Computed values

second transition state in the aqueous oxidation of the Si-Ge bond of SiF3-Ge(GeH3)3 (a cluster model of SiGe) by peracetic acid, 3 further explicit waters, etchant at 1 mol/L, multistep oxidation; at this point: Si-O forms by B3LYP-D4/C-PCM => Si-Ge distance (bond to the leaving group) 2.391 Å, magnitude of the imaginary frequency 80 cm-1, Si-O distance (forming bond) 2.605 Å, angle between the forming bond and the bond to the leaving group 171 degrees
first activated complex in the rupture of the Si–Ge linkage of SiH(OH)₂-GeH₃ (cluster representing SiGe) by H2O with the participation of H₃PO₄ in the aqueous phase, 3 further explicit waters, etchant at 1 mol/L, associative path; at this point: Si-O forms and H transfer by B3LYP-D4/C-PCM => Si-Ge distance (bond to the leaving group) 2.415 Å, magnitude of the imaginary frequency 641 cm-1, Si-O distance (forming bond) 1.893 Å, angle between the forming bond and the bond to the leaving group 90 degrees
the first intermediate in the aqueous cleavage of the Si-Ge bond of Si(OH)2F-GeH3 (a cluster model of SiGe) by HF, 3 further explicit waters, etchant at 1 mol/L, associative path; at this point: adduct by B3LYP-D4/C-PCM => Si-Ge distance (bond to the leaving group) 2.394 Å
the second transition state in the aqueous cleavage of the Si-Ge bond of Si(OH)-Ge at a corner of a ten-atom cage cut from silicon and capped with H, as on a (111) face, with Si elsewhere (a cluster model of SiGe) by OH⁻, 3 further explicit waters, etchant at 1 mol/L, direct path with no adduct; at this point: H transfer by B3LYP-D4/C-PCM => Si-Ge distance (bond to the leaving group) 4.143 Å, magnitude of the imaginary frequency 1465 cm-1
TS3 structure for aqueous F⁻ cleavage of the Si-Ge bond of the SiGe cluster model Si(GeH₃)(OH)₂-GeH₃, 1 further explicit water, etchant at 1 mol/L, associative path; at this point: H transfer by B3LYP-D4/C-PCM => Si-Ge distance (bond to the leaving group) 4.098 Å, magnitude of the imaginary frequency 1400 cm-1